According to ωB97X-D3(BJ), the reactant complex of the gas-phase protolysis In(CH3O)2(CH3) + CH3OH → In(CH3O)3 + CH4 (singlet) has an indium–carbon distance for the bond that the reaction cleaves of 2.12 angstrom, a Mayer bond order (MBO) of the In–C bond cleaved during the reaction of 1.10, a hydrogen–oxygen distance for the bond that the reaction cleaves of 0.98 angstrom, a Mayer bond order (MBO) of the H–O bond cleaved during the reaction of 0.89, a r(In–O) for the bond made in the reaction of 2.32 angstrom and a MBO(In–O) for the bond formed during the reaction of 0.34.